Simulation summary

KGeSb [P3m1] by WC -> compression modulus 29 GPa
Na2HfI6 [R-3] by HSE06+D3 -> calculated minimum vertical band gap 3.212 eV
ordered AlP0.25As0.75 [R3m], at a pressure of 6 GPa by GW (G0W0@r2SCAN) -> calculated minimum vertical band gap 2.978 eV
Ca2LaTaO6 [C2/m] by r2SCAN meta-GGA -> V/N 14.3 A^3/atom
LaScPtSi2 [I-4m2] by PET-MAD-S 1.6 (machine-learned potential) (remark: without LO-TO splitting) -> highest optical phonon frequency at Γ 366 1/cm
aluminium monotelluride [I4/mcm] by HSE06 hybrid DFT -> calculated electronic band gap 0.00 eV
aurous sulfide [Pn-3m], at a pressure of 4 GPa by DFT (PBEsol) -> c11 101.8 GPa, c12 102.2 GPa, c44 -1.43 GPa
InGa2PAs2 [Cm] by PET-OMat-S (machine-learned potential) -> Debye temperature from elastic constants 301.4 K
Zr2VAl3 [R-3m], -2.4% uniaxial strain along [0001] by r2SCAN meta-GGA -> lowest q = 0 optical phonon frequency ν_opt (minus sign if imaginary) 143.1 1/cm
AlGa5N6 [R3] by PET-OMAD-S (machine-learned potential) -> formation enthalpy -0.76 eV per atom
SrSnN2 [I-42d] by DFT (PBEsol) (remark: doubtful: the cell is unstable against strain in DFT) -> c11 225.9 GPa, c12 65.78 GPa, c13 67.84 GPa, c33 75.04 GPa, c44 48.83 GPa
CoGaGe [F-43m] by DFT-LDA -> c44 52.92 GPa, Hill-averaged Poisson ratio 0.359, longitudinal sound velocity vl (polycrystalline) 5.261 km s⁻¹, aggregate shear-wave velocity VS 2.470 km s⁻¹, Debye temperature from elastic constants 342.6 K
Mg2YN [R-3m] by DFT (PBEsol) (remark: without LO-TO splitting) -> highest optical phonon frequency at Γ 450 1/cm
Be5Se2Te3 [I-4m2], at 6 GPa by r2SCAN meta-GGA (remark: without LO-TO splitting) -> highest optical phonon frequency at Γ 607 1/cm
Cu2InAlO4 [P2/m] by r2SCAN meta-GGA (remark: without LO-TO splitting) -> highest optical phonon frequency at Γ 721 1/cm
ordered Hf0.75Zr1.25Al [Cm] by r2SCAN meta-GGA -> mean Zr–neighbor distance (12 nearest neighbors) 3.123 Å, mean Hf–neighbor distance (12 nearest neighbors) 3.115 Å
Sc2AlF9 [P-3m1], -2.4% biaxial strain in the (0001) plane by r2SCAN+D3(BJ)-ATM -> total (electronic + ionic) dielectric constant 6.5
W2RuN [P-6m2] by BLYP -> V/N 13.3 A^3/atom
ScZr3Ge2 [P-4m2] by vdW-DF-C09 (remark: doubtful: it includes the strain energy of another functional's geometry) -> formation enthalpy -0.71 eV per atom
CoNi3 [R-3m], +2.4% biaxial strain parallel to (0001), zero out-of-plane strain by r2SCAN meta-GGA -> mean nearest-neighbour (NN) spacing 2.487 Å, shortest center-to-vertex distance in the Co coordination polyhedron 2.485 Å, largest Co–ligand distance in the first coordination shell 2.512 Å
SrAlGa4 [P6/mmm] by HISS (remark: without LO-TO splitting) -> highest optical phonon frequency at Γ 199 1/cm
LaPdAgGa2 [I-4m2] by DFT (PBEsol) -> c33 115.5 GPa, c44 30.70 GPa, Hill-averaged Poisson ratio 0.399, longitudinal sound velocity vl (polycrystalline) 3.872 km s⁻¹, aggregate shear-wave velocity VS 1.587 km s⁻¹, Debye temperature from elastic constants 197.8 K
Ti2TaGeSi5 [C2] by HSE06 hybrid DFT -> formation enthalpy -0.53 eV per atom
Cs2K3NaH4F2 [C2], +0.5% equibiaxial strain in (001) by r2SCAN meta-GGA -> lattice parameter along the a axis 6.567 Å, cell length b 13.58 Å, c 6.510 Å, density 2.638 g/cm^3, mean nearest-neighbour (NN) spacing 2.560 Å, shortest center-to-vertex distance in the Na coordination polyhedron 2.288 Å